With ωB97M-V/SMD//B3LYP-D4 with no outer waters, we obtain for aqueous [Hf(C4H3O5)(OH)(H2O)3] (distorted capped octahedral, singlet, ligand bound by 1 alcohol O and 2 carboxyl O; ligand, in any protonation state: L-malate) an intrinsic atomic orbital partial charge on hafnium of 1.74 e, an intrinsic atomic orbital charge on the L-malate ligand of -1.88 e, a mean net charge per inner-sphere water molecule in the intrinsic atomic orbital basis of 0.21 e, a q_IAO(OH ligand) of -0.49 e and a partial charge on the most positive H atom from intrinsic atomic orbital analysis of 0.447 e.